First-principles data

We ran r2SCAN+rVV10 on Ag₃Pt₃Si₂ in Pmmm and found that its DOS within ~0.2 eV of EF is 0.466 states/eV per atom.

We ran LDA on Ta₂Nb₄C₃ in Cm and found that its DOS within ~0.2 eV of EF is 0.380 states/eV per atom and its E_rel (reference: C2/m ordering, 50% unlike pairs) is -0.284 meV per atom.

We ran PBE on Zr₃Si₂ in P4/mbm (on the lattice of La3Si2) and found that its DOS within ~0.2 eV of EF is 1.253 states/eV per atom.

When ordered Zr₀.₅Ti₀.₅ in Pm3̄m (at 5 GPa) is calculated with LDA, the DOS within ~0.2 eV of EF is 1.975 states/eV per atom and the mean carrier speed at the Fermi energy is 3.302 10⁵ m/s.

When TaMoS4 in P-6m2 (-1% biaxial strain in the (0001) plane) is calculated with revPBE+SOC, the DOS within ~0.2 eV of EF is 0.366 states/eV per atom.

When rock salt indium(III) phosphide in Fm3̄m is calculated with PBE, the DOS within ~0.2 eV of EF is 0.527 states/eV per atom and the mean carrier speed at the Fermi energy is 7.130 10⁵ m/s.

When CoNiGeSi in Pmmm (at 3 GPa) is calculated with LDA, the DOS within ~0.2 eV of EF is 0.567 states/eV per atom and the mean carrier speed at the Fermi energy is 4.694 10⁵ m/s.

When MgW in Cmmm is calculated with r²SCAN, the DOS within ~0.2 eV of EF is 0.497 states/eV per atom.

We ran PBEsol on PdCoOTe in R3m (on the lattice of PdCoOSe) and found that its DOS within ~0.2 eV of EF is 0.644 states/eV per atom, its mean carrier speed at the Fermi energy is 2.595 10⁵ m/s, its spin polarisation of the electronic states near the Fermi level is 2.07 % and its maximum local spin moment is 1.260 Bohr magnetons.

When Sr₂RuNbO₆ in P4/mmm (at 1.5 GPa) is calculated with PBE, the DOS within ~0.2 eV of EF is 0.339 states/eV per atom, the spin polarisation of the electronic states near the Fermi level is 3.15 % and the maximum local spin moment is 0.135 Bohr magnetons.

We ran PBE on Au₄Ag in C2/m (+1.5% uniaxial strain along [010], other dimensions held) and found that its DOS within ~0.2 eV of EF is 0.272 states/eV per atom.

When AuBiSe₂ in R3̄m is calculated with revTPSS, the DOS within ~0.2 eV of EF is 0.225 states/eV per atom and the mean carrier speed at the Fermi energy is 6.072 10⁵ m/s.